We ran DFT-HSE06 on K2MgSiS4 in No. 121 (remark: without LO-TO splitting) and found that its highest zone-center phonon is 523 cm⁻¹.
When LaAuO in P4/nmm is calculated with DFT (LDA), the shear modulus (Hill average) is 24.94 GPa, the Young's modulus (Hill average) is 68.59 GPa, the elastic constant C11 is 137.5 GPa, the elastic constant C12 is 66.03 GPa, the elastic constant C13 is 70.62 GPa and the elastic constant C33 is 134.9 GPa.
When VSeTe in P3m1 is calculated with rVV10, the density of states within about 0.2 eV of the Fermi level is 0.838 states/eV per atom, the mean Fermi velocity is 1.634 10⁵ m/s, the spin polarisation near the Fermi level is 70.46 % and the largest spin moment on one atom is 1.194 μB.
When Mg2Zn4S5Se in No. 25 is calculated with MACE-MPA-0 (machine-learned potential) (remark: without LO-TO splitting), the highest zone-center phonon is 307 cm⁻¹.
We ran DFT-r2SCAN on CoPdNi4 in No. 216 and found that its density of states within about 0.2 eV of the Fermi level is 1.183 states/eV per atom, its spin polarisation near the Fermi level is -76.16 %, its shear modulus (Hill average) is 63.57 GPa, its Young's modulus (Hill average) is 165.4 GPa, its elastic constant C11 is 198.6 GPa and its elastic constant C12 is 108.2 GPa.
When MgHg2Zn3S6 in No. 156 is calculated with DFT-r2SCAN, the volume is 22.1 Å³ per atom.
When CaMg5Bi4 in No. 164 is calculated with PET-OMAD-S (machine-learned potential), the volume is 28.5 Å³ per atom.
When Ta3NbV2N6 in No. 174 is calculated with SCAN+rVV10, the volume is 10.6 Å³ per atom.
We ran HSEsol on SrMg in Pmma and found that its density of states within about 0.4 eV of the Fermi level is 0.757 states/eV per atom and its highest zone-centre vibration of the computed cell is 170.2 cm⁻¹.
We ran DFT-r2SCAN on BaZrV2O8 in No. 164 and found that its electron effective mass is 1.14 electron masses.
When FeB2 in No. 194 is calculated with DFT-r2SCAN, the lowest optical phonon at the zone centre (negative if imaginary) is 272.1 cm⁻¹.
When NaLiTe in P42/mmc is calculated with PET-MAD-S 1.6 (machine-learned potential), the elastic constant C44 is 9.67 GPa, the Poisson's ratio (Hill average) is 0.290, the longitudinal speed of sound in a polycrystal is 3.530 km/s, the transverse speed of sound in a polycrystal is 1.919 km/s and the elastic Debye temperature is 210.6 K.
We ran DFT-PBEsol on Sc2NbAlC in No. 123 and found that its resistivity times mean free path, ρλ (in the basal plane) is 15.58 10⁻¹⁶ Ω m², its resistivity times mean free path, ρλ (along c) is 12.72 10⁻¹⁶ Ω m², its Poisson's ratio (Hill average) is 0.216, its longitudinal speed of sound in a polycrystal is 7.653 km/s, its transverse speed of sound in a polycrystal is 4.607 km/s and its elastic Debye temperature is 593.2 K.
When Zn5SSe2Te2 in No. 160 is calculated with DFT (LDA), the calculated band gap is 0.00 eV.
When Ta2Ru2PtCo3 in C2/m is calculated with PET-OMat-S (machine-learned potential), the formation energy is -0.28 eV per atom.
We ran MS1 on Ba4SbTe2Cl in I4/mmm and found that its calculated smallest direct gap is 1.036 eV.
We ran MACE-MPA-0 (machine-learned potential) on chalcopyrite CdSnP2 in I-42d (+1.5% shear strain between [110] and [001]) and found that its lowest optical phonon at the zone centre (negative if imaginary) is 52.41 cm⁻¹.
We ran GW (G₀W₀@PBE) on antifluorite Na2S and found that its calculated band gap is 4.31 eV.
When KCd2InSe4 in No. 121 (+1% (001) biaxial strain) is calculated with DFT-r2SCAN, the volume is 30.6 Å³ per atom.
When Hf2Au3Ag in P4mm is calculated with PET-OMat-S (machine-learned potential), the formation energy is -0.48 eV per atom.
We ran r2SCAN+D3(BJ)-ATM on LiMg2AlO4 in No. 121 (remark: doubtful: it includes the strain energy of another functional's geometry) and found that its formation energy is -2.91 eV per atom.
When Fe2Co3Ge in No. 164 (uniaxial strain ε = -2% along [0001]) is calculated with rev-vdW-DF2, the density of states within about 0.2 eV of the Fermi level is 0.934 states/eV per atom, the spin polarisation near the Fermi level is -61.84 % and the largest spin moment on one atom is 2.747 μB.
When CsCu2BiCl6 in No. 148 (under an applied pressure of 1.5 GPa) is calculated with SCAN, the calculated band gap is 2.29 eV.
We ran HSE12+SOC on CaRuGa2 in No. 123 and found that its density of states within about 0.2 eV of the Fermi level is 0.260 states/eV per atom and its mean Fermi velocity is 7.214 10⁵ m/s.